DFT results

crystal	functional	remark	refractive index n at λ = 633 nm
amorphous Sn57Ga32Zn11 oxide	r²SCAN with HSE06's shift	a learned potential made the glass	2.025
amorphous Ga63Zn32Mg5 oxide	r²SCAN with HSE06's shift	a learned potential made the glass	1.900